First-principles data

niobium trialuminide (NbAl₃) (space group I4/mmm), Sc substituting for Nb (Sc_Nb) / PBEsol on r²SCAN geometries (remark: not checked against measurements) / Sc impurity formation energy, referenced to bulk Sc and bulk Nb 0.44 eV
dinickel silicide (Ni₂Si) (space group Pnma), interstitial Al atom (Alᵢ) / DFT-r2SCAN (remark: not checked against measurements; it pushes an atom of Si off its site) / solution energy of Al relative to bulk Al 3.03 eV
zirconium disilicide (ZrSi₂) (space group Cmcm), Sb substituting for Zr (Sb_Zr) / PBEsol on r²SCAN geometries (remark: not checked against measurements) / Sb impurity formation energy, referenced to bulk Sb and bulk Zr 5.19 eV
cobalt monosilicide (CoSi) (space group P2₁3), V_Si–He complex, He coordinated by 7 Co and 6 Si, vacancy formation energy included, He referenced to He gas and removed Si to elemental Si / DFT-r2SCAN (remark: not checked against measurements) / energy of solution ΔE_sol (ZPE not included) 4.80 eV / E_sol (with ZPE) 4.90 eV
TiRu (space group Pm3̄m), Sc substituting for Ru (Sc_Ru) / PBEsol on r²SCAN geometries (remark: not checked against measurements; may not be converged with the cell's size) / Sc impurity formation energy, referenced to bulk Sc and bulk Ru 2.52 eV
titanium disilicide (TiSi₂) (space group Cmcm), Sc substituting for Si (Sc_Si), lowest of the nonequivalent sites, elemental-reference or zero-vacancy-energy bounds for the rich limits, equilibrium with other compounds disregarded / DFT-r2SCAN (remark: not checked against measurements) / heat of solution of bulk scandium at the Ti-rich limit -0.08 eV / heat of solution of bulk scandium at the Si-rich limit 0.63 eV
TiN (space group Fm-3m), Ca on Ti's site / RPBE on r²SCAN geometries (remark: not checked against measurements) / Ca impurity formation energy, referenced to bulk Ca and bulk Ti 2.25 eV
interstitial Rh in amorphous TiSi₂O₆, net charge 0, mean of per-cell minimum-energy sites / DD-PBE0 on r²SCAN geometries (remark: not checked against measurements; a learned potential made the glass) / solution energy relative to a free Rh atom -1.74 eV